When tetrakis(dimethylamido)hafnium adsorbed on a full inhibitor layer of (dimethylamino)trimethylsilane (bound by SiMe3(NMe2) → SiC4H12N* + CH3*; 0.9 per nm²) on clean, unfunctionalized surface of amorphous Al2O3 (A = 1.11 nm² per cell) is calculated with transition-state theory on ωB97M-V//r2SCAN+rVV10 (remark: not checked against measurements; one patch of a glass that a learned potential made; with estimated vibrations), the Arrhenius activation energy Ea,des for desorption of the intact molecule, T = 250 °C is 1.13 eV, the 150 °C rate constant for desorption as the intact molecule, as log10(k/s⁻¹) is 5.6, the 250 °C rate constant for desorption as the intact molecule, as log10(k/s⁻¹) is 8.2 and the 350 °C rate constant for desorption as the intact molecule, as log10(k/s⁻¹) is 9.9.
When methoxo(methyl)bis(methylcyclopentadienyl)hafnium adsorbed on a full inhibitor layer of 3-hexyne (bound by hexyne → C6H9* + ½ H2; 2.7 per nm²) on bare Cu(111) slab (A = 1.48 nm² per cell) is calculated with transition-state theory on optB88-vdW//r2SCAN+rVV10 (remark: not checked against measurements; with estimated vibrations), the Arrhenius activation energy Ea,des for desorption of the intact molecule, T = 250 °C is 0.80 eV, the 150 °C rate constant for desorption as the intact molecule, as log10(k/s⁻¹) is 9.3, the 250 °C rate constant for desorption as the intact molecule, as log10(k/s⁻¹) is 11.1 and the 350 °C rate constant for desorption as the intact molecule, as log10(k/s⁻¹) is 12.3.
When MoOCl4 adsorbed on a full inhibitor layer of bis(dimethylamino)dimethylsilane (bound by SiMe2(NMe2)2 → SiC6H17N2* + ½ H2; 2.0 per nm²) on bare Mo(110) slab (A = 1.54 nm² per cell) is calculated with transition-state theory on rev-vdW-DF2//r2SCAN+rVV10 (remark: not checked against measurements; the adsorbed precursor is ionized, so this holds only at about one per cell; with estimated vibrations), the Arrhenius activation energy Ea,des for desorption of the intact molecule, T = 400 °C is 2.39 eV, the 250 °C rate constant for desorption as the intact molecule, as log10(k/s⁻¹) is -6.5, the 400 °C rate constant for desorption as the intact molecule, as log10(k/s⁻¹) is -1.3 and the 550 °C rate constant for desorption as the intact molecule, as log10(k/s⁻¹) is 1.9.
We ran transition-state theory on HSE06-D3(BJ)//r2SCAN+rVV10 on bis(diethylamino)silane adsorbed on amorphous Si3N4 with 4.3 NH2 and 4.3 NH per nm² (2.33 nm² cell) (remark: not checked against measurements; one patch of a glass that a learned potential made; the slab has a lower form) and found that its Arrhenius activation energy Ea,des for desorption of the intact molecule, T = 250 °C is 0.90 eV, its 150 °C rate constant for desorption as the intact molecule, as log10(k/s⁻¹) is 8.1, its 250 °C rate constant for desorption as the intact molecule, as log10(k/s⁻¹) is 10.2, its 350 °C rate constant for desorption as the intact molecule, as log10(k/s⁻¹) is 11.6 and its 450 °C rate constant for desorption as the intact molecule, as log10(k/s⁻¹) is 12.5.
When BCl3 adsorbed on SiO2 (amorphous, dried, strained exposed Si, 1.4 free OH/nm²) (A = 1.45 nm² per cell) is calculated with transition-state theory on HSE06-D3(BJ)//r2SCAN+rVV10 (remark: not checked against measurements; one patch of a glass that a learned potential made; the slab has a lower form), the Arrhenius activation energy Ea,des for desorption of the intact molecule, T = 250 °C is 0.55 eV, the 150 °C rate constant for desorption as the intact molecule, as log10(k/s⁻¹) is 10.2, the 250 °C rate constant for desorption as the intact molecule, as log10(k/s⁻¹) is 11.5, the 350 °C rate constant for desorption as the intact molecule, as log10(k/s⁻¹) is 12.3 and the 450 °C rate constant for desorption as the intact molecule, as log10(k/s⁻¹) is 12.9.
When HfCl4 adsorbed on a full inhibitor layer of pyridine (bound by pyridine → C5H4N* + ½ H2; 4.7 per nm²), less one molecule per cell, on bare W(110) slab (A = 1.48 nm² per cell) is calculated with transition-state theory on rev-vdW-DF2//r2SCAN+rVV10 (remark: not checked against measurements; the inhibitors move aside, over an unknown barrier; with estimated vibrations), the Arrhenius activation energy Ea,des for desorption of the intact molecule, T = 250 °C is 2.32 eV, the 150 °C rate constant for desorption as the intact molecule, as log10(k/s⁻¹) is -9.4, the 250 °C rate constant for desorption as the intact molecule, as log10(k/s⁻¹) is -4.1 and the 350 °C rate constant for desorption as the intact molecule, as log10(k/s⁻¹) is -0.5.
We ran transition-state theory on r2SCAN+rVV10 on HfCl4 adsorbed on a full inhibitor layer of benzaldehyde (bound by benzaldehyde → C7H5O* + ½ H2; 2.5 per nm²) on bare Ru(0001) (1.57 nm² cell) (remark: not checked against measurements; the inhibitors move aside, over an unknown barrier; with estimated vibrations) and found that its Arrhenius activation energy Ea,des for desorption of the intact molecule, T = 250 °C is 1.25 eV, its log10(ν_des / s⁻¹) for desorption of the intact molecule at 250 °C is 17.6, its 150 °C rate constant for desorption as the intact molecule, as log10(k/s⁻¹) is 2.7, its 250 °C rate constant for desorption as the intact molecule, as log10(k/s⁻¹) is 5.6 and its 350 °C rate constant for desorption as the intact molecule, as log10(k/s⁻¹) is 7.5.
We ran transition-state theory on r2SCAN+rVV10 on H2 adsorbed on a full inhibitor layer of acetic acid (bound by AcOH + OH* → C2H3O2* + H2O; 4.5 per nm²) on hydroxylated m-ZrO2(-111) with 4.5 × 10¹⁴ bridging OH/cm² (A = 1.33 nm² per cell) (remark: this method missed its lab check on layers' densities and losses) and found that its Arrhenius activation energy Ea,des for desorption of the intact molecule, T = 250 °C is 0.12 eV, its log10(ν_des / s⁻¹) for desorption of the intact molecule at 250 °C is 13.9, its 150 °C rate constant for desorption as the intact molecule, as log10(k/s⁻¹) is 12.5, its 250 °C rate constant for desorption as the intact molecule, as log10(k/s⁻¹) is 12.8, its 350 °C rate constant for desorption as the intact molecule, as log10(k/s⁻¹) is 12.9 and its 450 °C rate constant for desorption as the intact molecule, as log10(k/s⁻¹) is 13.1.
We ran transition-state theory on HSE06-D3(BJ)//r2SCAN+rVV10 on tetrakis(dimethylamido)hafnium adsorbed on a full inhibitor layer of butylphosphonic acid (bound by BuPO3H2 + OH* → PC4H10O3* + H2O; 3.3 per nm²) on amorphous HfO2 with 6.7 OH per nm² (1.19 nm² cell) (remark: not checked against measurements; one patch of a glass that a learned potential made; with estimated vibrations) and found that its Arrhenius activation energy Ea,des for desorption of the intact molecule, T = 250 °C is 0.68 eV, its 150 °C rate constant for desorption as the intact molecule, as log10(k/s⁻¹) is 10.9 and its 250 °C rate constant for desorption as the intact molecule, as log10(k/s⁻¹) is 12.5.
When 3-hexyne adsorbed on amorphous Ta2O5 with 4.7×10¹⁴ OH/cm² (A = 1.27 nm² per cell) is calculated with transition-state theory on optB88-vdW//r2SCAN+rVV10 (remark: not checked against measurements; one patch of a glass that a learned potential made; the slab has a lower form), the Arrhenius activation energy Ea,des for desorption of the intact molecule, T = 250 °C is 0.99 eV, the 150 °C rate constant for desorption as the intact molecule, as log10(k/s⁻¹) is 5.3, the 250 °C rate constant for desorption as the intact molecule, as log10(k/s⁻¹) is 7.6, the 350 °C rate constant for desorption as the intact molecule, as log10(k/s⁻¹) is 9.1 and the 450 °C rate constant for desorption as the intact molecule, as log10(k/s⁻¹) is 10.2.
We ran transition-state theory on optB88-vdW//r2SCAN+rVV10 on (dimethylamino)trimethylsilane adsorbed on NiSi(010) (bare, space group Pnma, shortest axis b) (A = 1.13 nm² per cell) (remark: not checked against measurements; the slab has a lower form) and found that its Arrhenius activation energy Ea,des for desorption of the intact molecule, T = 250 °C is 1.24 eV, its 150 °C rate constant for desorption as the intact molecule, as log10(k/s⁻¹) is 4.4, its 250 °C rate constant for desorption as the intact molecule, as log10(k/s⁻¹) is 7.2, its 350 °C rate constant for desorption as the intact molecule, as log10(k/s⁻¹) is 9.1 and its 450 °C rate constant for desorption as the intact molecule, as log10(k/s⁻¹) is 10.5.
We ran transition-state theory on r2SCAN+rVV10 on H2O adsorbed on a full inhibitor layer of butylphosphonic acid (bound by BuPO3H2 + OH* → PC4H10O3* + H2O; 5.6 per nm²) on Cu2O(100) with a bridging OH density of 5.6 nm⁻², as a model of the native oxide on Cu (A = 1.43 nm² per cell) (remark: this method missed its lab check on layers' densities and losses) and found that its Arrhenius activation energy Ea,des for desorption of the intact molecule, T = 250 °C is 0.05 eV, its log10(ν_des / s⁻¹) for desorption of the intact molecule at 250 °C is 13.5, its 150 °C rate constant for desorption as the intact molecule, as log10(k/s⁻¹) is 12.9, its 250 °C rate constant for desorption as the intact molecule, as log10(k/s⁻¹) is 13.0, its 350 °C rate constant for desorption as the intact molecule, as log10(k/s⁻¹) is 13.1 and its 450 °C rate constant for desorption as the intact molecule, as log10(k/s⁻¹) is 13.1.
When trimethoxy(propyl)silane adsorbed on amorphous TiO2 with 4.1×10¹⁴ OH/cm² (A = 1.46 nm² per cell) is calculated with transition-state theory on r2SCAN+rVV10 (remark: not checked against measurements; one patch of a glass that a learned potential made), the Arrhenius activation energy Ea,des for desorption of the intact molecule, T = 250 °C is 1.29 eV, the log10(ν_des / s⁻¹) for desorption of the intact molecule at 250 °C is 20.5, the 150 °C rate constant for desorption as the intact molecule, as log10(k/s⁻¹) is 5.1, the 250 °C rate constant for desorption as the intact molecule, as log10(k/s⁻¹) is 8.1, the 350 °C rate constant for desorption as the intact molecule, as log10(k/s⁻¹) is 10.0 and the 450 °C rate constant for desorption as the intact molecule, as log10(k/s⁻¹) is 11.4.
We ran transition-state theory on r2SCAN+rVV10 on pentakis(dimethylamido)tantalum adsorbed on clean TiN(100) surface (A = 1.16 nm² per cell) (remark: not checked against measurements; crowded by its periodic images) and found that its Arrhenius activation energy Ea,des for desorption of the intact molecule, T = 250 °C is 1.87 eV, its log10(ν_des / s⁻¹) for desorption of the intact molecule at 250 °C is 23.7, its 150 °C rate constant for desorption as the intact molecule, as log10(k/s⁻¹) is 1.4, its 250 °C rate constant for desorption as the intact molecule, as log10(k/s⁻¹) is 5.7, its 350 °C rate constant for desorption as the intact molecule, as log10(k/s⁻¹) is 8.6 and its 450 °C rate constant for desorption as the intact molecule, as log10(k/s⁻¹) is 10.6.